Calculated properties

According to GGA-PBE, ScIn2GaO6 (space group R3) (-3.6% isotropic strain within the (0001) plane) has a lowest ω_opt(Γ) (< 0 if imaginary) of 129.8 1/cm.
According to GGA-PBE, AgMnSi (space group F-43m) has an enthalpy of formation of 0.37 eV per atom.
According to GGA-PBEsol, Sc3Zn2CdGa3O12 (space group Cm) (-3% uniaxial strain along [010]) has a longest Zn–X distance (X = first-shell neighbor) of 1.969 Å and a mean strain normal to the load axis of 1.004 %.
According to MACE-MPA-0 (machine-learned potential), SrAl2HfO6 (space group I-42m) (remark: without LO-TO splitting) has a highest-frequency Γ mode without LO–TO splitting of 745 1/cm.